{"compound": "CdHgZn2S4", "space_group": "I-4, tetragonal", "method": "Stillinger-Weber (force field)", "B0 [GPa]": 74}
{"compound": "TaCu5", "space_group": "P4/mmm, tetragonal", "method": "DFT-PBEsol", "B0 [GPa]": 173}
{"compound": "TaNb2Co9", "space_group": "R-3m", "method": "DFT-r2SCAN", "B0 [GPa]": 264}
{"compound": "Ti6VRh5", "space_group": "Cmmm", "method": "MACE-MPA-0 (machine-learned potential)", "B0 [GPa]": 179}
{"compound": "Lu3Te2SeH3", "space_group": "R32", "method": "vdW-DF-cx", "B0 [GPa]": 82}
{"compound": "Ge3Te4", "space_group": "R-3m, rhombohedral", "method": "DFT (LDA)", "B0 [GPa]": 42}
{"compound": "Hf3BSe3", "space_group": "P21/m, monoclinic", "method": "SevenNet-l3i5 (machine-learned potential)", "B0 [GPa]": 80}
{"compound": "Tl2InN3O6", "space_group": "C2, monoclinic", "method": "DFT-r2SCAN", "B0 [GPa]": 24}
{"compound": "Mg5Au4Ge", "space_group": "P4/mmm, tetragonal", "method": "MACE-MPA-0 (machine-learned potential)", "B0 [GPa]": 66}
{"compound": "Sc6MnGa5", "space_group": "Immm, orthorhombic", "method": "SevenNet-l3i5 (machine-learned potential)", "B0 [GPa]": 70}
{"compound": "L12 MnNi3", "space_group": "Pm-3m", "method": "PET-OMat-S (machine-learned potential)", "B0 [GPa]": 178}
{"compound": "RaSrCdSb2", "space_group": "Cmc21, orthorhombic", "method": "DFT-PBEsol", "B0 [GPa]": 34}
{"compound": "Y2NiF8", "space_group": "C2/m, monoclinic", "method": "DFT-PBEsol", "B0 [GPa]": 95}
{"compound": "MoReSe4", "space_group": "Pmmn, orthorhombic", "method": "rVV10", "B0 [GPa]": 47}
{"compound": "Ca2AlGeAs", "space_group": "P21/m, monoclinic", "method": "SevenNet-0 (machine-learned potential)", "B0 [GPa]": 46}
{"compound": "Nb8InHgAl2C4", "space_group": "Imm2", "method": "PET-OMat-S (machine-learned potential)", "B0 [GPa]": 155}
{"compound": "roquesite (CuInS2)", "method": "DFT-PBEsol", "B0 [GPa]": 76, "experiment": "bulk modulus 71.1 GPa (chalcopyrite)"}
{"compound": "Ca6AgGa5", "space_group": "Cmmm, orthorhombic", "method": "DFT-PBEsol", "B0 [GPa]": 42}
{"compound": "Zr8C3N2", "space_group": "C2/m, monoclinic", "method": "DFT-PBEsol", "B0 [GPa]": 165}
{"compound": "Cs2MgCdAs2", "space_group": "P-4m2", "method": "DFT-r2SCAN", "B0 [GPa]": 22}
{"compound": "PtCu3", "space_group": "Fmmm, orthorhombic", "method": "DFT-PBEsol", "B0 [GPa]": 198}
{"compound": "RuCoAl2", "space_group": "Cmmm", "method": "SG4", "B0 [GPa]": 203}
{"compound": "Ca3Sn2PbHg3O6Cl6", "space_group": "Cm, monoclinic", "method": "DFT-PBEsol", "B0 [GPa]": 47}
{"compound": "Ca10LiIn", "space_group": "P-1, triclinic", "method": "DFT-PBEsol", "B0 [GPa]": 19}
{"compound": "Sr2SbBr", "space_group": "I41/amd", "method": "SOGGA", "B0 [GPa]": 28}
{"compound": "Cr2Pd5Pt", "space_group": "I4/mmm, tetragonal", "method": "MACE-MPA-0 (machine-learned potential)", "remark": "not the ground state", "B0 [GPa]": 171}
{"compound": "BaMgO2", "space_group": "Pnma", "method": "DFT-r2SCAN", "B0 [GPa]": 94}
{"compound": "GaB2As2Sb", "space_group": "Imm2, orthorhombic", "method": "DFT-PBEsol", "B0 [GPa]": 64}
{"compound": "MnFeGe", "space_group": "Pnma, orthorhombic", "method": "DFT-PBEsol", "B0 [GPa]": 171}
{"compound": "Mg2Cd2SeTe3", "space_group": "Pm, monoclinic", "method": "PET-MAD-S 1.6 (machine-learned potential)", "B0 [GPa]": 39}
{"compound": "TiMnTe8", "space_group": "P422, tetragonal", "method": "PET-OMat-S (machine-learned potential)", "B0 [GPa]": 22}
{"compound": "Sc4GeS3", "space_group": "I4/mmm, tetragonal", "method": "SevenNet-0 (machine-learned potential)", "B0 [GPa]": 85}